1. reactant complex of the gas-phase abstraction Rh(C2H4)2(acac) + H → Rh(CH3C(O)CHC(CH2)O)(C2H4)2 + H2, doublet; acac: acetylacetonate: ωB97X-D3(BJ) ΔS with respect to the free reactants at 298 K and 1 bar -88.8 J/(mol K), Rh···H separation in the additional bonding contact between the reactants 1.58 angstrom, Rh-H MBO (additional reactant–reactant bond) 0.82, C···H separation in the additional bonding contact between the reactants 2.12 angstrom, C-H MBO (additional reactant–reactant bond) 0.12, net charge of the first reactant fragment from Hirshfeld population analysis 0.06 e
2. amorphous InGaZnO4, In atom (bonded to 5 O at 2.05 to 2.19 Å), defect-free, quenched sample 3: r2SCAN (remark: such values missed their lab check, which had only other elements; a learned potential made the glass; the sign means little, as η is near 1) C_Q(¹¹⁵In) 115 MHz, quadrupolar asymmetry 0.93